mBJ gives Y$_{5}$Ga$_{3}$N$_{8}$ (#21) an optical absorption threshold at 10 per micron of 2.978 eV, a 589 nm reflectivity of 24.15 %, a RI at 589 nm of 2.933, an absorption index k at 589 nm of 0.016, a RI at 193 nm of 2.527 and an absorption index k at 193 nm of 1.297.

TM gives Ni$_{2}$AgSn (#40) (P = 8 GPa) a density of states N(E) averaged over approximately E$_{F}$ ± 0.2 eV of 0.601 states/eV per atom.

HSE gives MnFePtNi5 (Amm2) a calculated bandgap energy of 0.00 eV.

PET-OMat-S (machine-learned potential) gives Ba2Au2Te2Se (C2/m) a lowest Γ-point phonon frequency excluding acoustic modes (imaginary reported as negative) of 31.39 1/cm.

r²SCAN gives Fe$_{3}$Co$_{3}$PdNi$_{5}$ (#25) (P = 8 GPa) a total magnetic moment per atom of 1.47 Bohr magnetons per atom.

r²SCAN gives Hg$_{3}$ZnS$_{3}$Te (#6) a mass per unit volume of 6.955 g cm⁻³, a mean nearest-neighbor separation of 2.488 angstrom, a length of lattice vector a of 6.897 angstrom, a b lattice parameter of 4.241 angstrom, a c of 7.273 angstrom and a conventional unit-cell parameter β of 90.67 degrees.

GGA-PBEsol gives Hf$_{6}$CrSn$_{2}$ (#189) an average volume per atom of 20.3 Å3/atom.

WC gives SiSn (#186) (under biaxial strain of +3% in the (0001) plane) an average volume per atom of 28.7 Å3/atom.

SevenNet-0+D3(BJ) (machine-learned potential) predicts that Ba$_{4}$Mg$_{4}$AsP$_{3}$O$_{2}$ (#38) (under biaxial strain of -3% in the (010) plane) has a ΔE vs. the undeformed cell of 9.156 meV atom⁻¹ and an average in-plane stress (tensile positive) of -2.310 GPa.

SevenNet-0 (machine-learned potential) predicts that V$_{3}$Ru$_{2}$ (#123) (under biaxial strain of -1% in the (110) plane) has an average volume per atom of 13.5 Å3/atom.

HSE predicts that Ti$_{3}$Co$_{2}$Cu (#123) (strained +0.75% in shear between [001] and [100]) has a calculated bandgap energy of 0.00 eV.

vdW-DF3-opt2 predicts that CdO (#225) has a density of states N(E) averaged over approximately E$_{F}$ ± 0.2 eV of 0.256 states/eV per atom and a Fermi-surface average of v$_{F}$ of 2.288 10⁵ m/s.